First-principles data

CaCd5 (P6/mmm)
functional: GGA-PBEsol
remark: without LO-TO splitting
highest-frequency Γ mode without LO–TO splitting: 181 1/cm

ordered Ta0.5Nb0.5Co5 (C2/m)
functional: GGA-PBEsol
DOS near E_F (about ±0.4 eV): 1.139 states/eV per atom
DOS spin polarization near E_F: -32.54 %
Voigt–Reuss–Hill shear modulus: 113.9 GPa
VRH Young's modulus: 295.5 GPa
ω_max(Γ) of the simulation cell: 282.4 1/cm
maximum local spin moment: 1.244 μ_B

SrCaCdAsSb (Cmc21), -2% axial strain in the [100] direction
functional: HSE
calculated band gap: 1.1 eV

CaAg3Ge (P4mm), on the lattice of CaPd3Ge
functional: HSE
DOS near E_F (about ±0.2 eV): 0.351 states/eV per atom